Simulation summary

With rev-vdW-DF2, we obtain for the band of the rock of NH2 bonded to Si (the highest in wavenumber of 3 such; one mode per cell) at the reacting site after the step N-H* + Hf(NMe2)4 → N-Hf(NMe2)3* + HNMe2 on β-Si₃N₄(0001) with 6.0 NH₂/nm² and 6.0 NH/nm² (lateral cell size 1.5 nm²) (remark: such values missed their lab check in r2SCAN+rVV10; the product may have lower forms) a harmonic wavenumber of 911 cm-1.
With LAK on r2SCAN geometries, we obtain for an O atom (bonded to 2 In and 2 Zn at 2.01 to 2.23 Å) in indium zinc oxide (amorphous, 1 In per 1 Zn) (defect-free, melt-quenched sample 2) (remark: such values missed their lab check; a learned potential made the glass) a quadrupole coupling C_Q of ¹⁷O of -3.13 MHz.